First-principles data

DFT-PBEsol predicts that a Sc₅Ru₄In(110) slab [P4/mmm] (slab thickness = 9.1 Å) has a work function φ of 4.1 eV.

DFT-HSE06 gives a Sc₅CN₄(100) slab [I4/m] (slab thickness = 10.7 Å) a work function φ of 4.0 eV.

DFT-PBEsol gives a MoCoNi₂(100) slab [I4/mmm] (slab thickness = 8.7 Å) a work function φ of 4.8 eV.

HSE03 predicts that a Zr₂NbBi(110) slab [P4/mmm] (slab thickness = 7.8 Å) has a work function φ of 4.1 eV.

DFT-r2SCAN predicts that a (100) thin film of Ti₂Nb₃Ru₅ (parent-cubic {211} orientation, thickness of about 13 Å, with replacement of the outermost ruthenium by nickel) has a work function φ of 3.9 eV.

DFT-PBEsol gives the (100) surface of Sr2AgAl [P21/m] (11.9 Å film) a work function φ of 2.9 eV.

DFT-PBEsol gives a (001) thin film of In₆GaBi₂ (approximately 8 Å thick, indexed in the ordered unit cell, with Sn on the outermost In sites) a work function φ of 3.9 eV.

r2SCAN+D3(BJ) predicts that the (010) surface of Nb2TiC3 [C2/m] (9.3 Å film) has a work function φ of 3.7 eV.

In the lab, BaB6 (Pm-3m) shows a work function of 3.45 eV (Richardson work function, thermionic emission). HSE12s gives the (311) surface of BaB₆ (barium hexaboride) [Pm3̄m] (slab thickness = 6.4 Å) a work function φ of 3.4 eV.

TM predicts that a TlSbO₄(100) slab [Cmmm] (slab thickness = 6.9 Å) has a work function φ of 7.2 eV.

DFT-PBEsol predicts that a (110) thin film of PtPdCu₂ (roughly 8 angstroms thick) has a work function φ of 5.3 eV.

r2SCAN+rVV10 gives a Ti₅Pd(110) slab [P4/mmm] (slab thickness = 8.2 Å) a work function φ of 4.0 eV.

DFT-PBEsol gives a (001) thin film of Ir₂Ni (parent-cubic {110} orientation, thickness of about 12 Å, with replacement of the outermost iridium by rhodium) a work function φ of 4.4 eV.

DFT-r2SCAN gives the (10-10) surface of Hf3Rh2PdAl3 [P-62m] (12.3 Å film) a work function φ of 4.1 eV.

DFT-PBEsol gives a Mg₂Sc₂Ir₄B(101) slab [I4/mmm] (slab thickness = 4.7 Å) a work function φ of 4.3 eV.

BLYP predicts that a (001) thin film of Sc₂Ti₂CBi₂ (~15 Å thick, indexed on the ordered crystal's axes) has a work function φ of 2.4 eV.